Calculated properties

According to r2SCAN, crystalline HfTiN₂ on a-Al₂O₃, with 7 interfacial O atoms per nm² (remark: a learned potential made the glass) has a work function of the parted electrode of 4.939 eV.

According to r2SCAN+rVV10, a film of SiS₂(100) on SrMg₂N₂(0001) has a work of separation of 0.20 J/m², a shortest distance across of 2.74 Å and an interface dipole of 0.04 eV.

According to r2SCAN+rVV10, a film of Zr(101̄1) on TbTe(100) has a work of separation of 1.98 J/m², a shortest distance across of 2.89 Å and a contact potential of 0.58 eV.

According to r2SCAN+rVV10, a film of PtSe₂(0001) on Cu₂CdGeTe₄(001) (remark: this method failed a lab check: work of separation) has a work of separation of 0.36 J/m².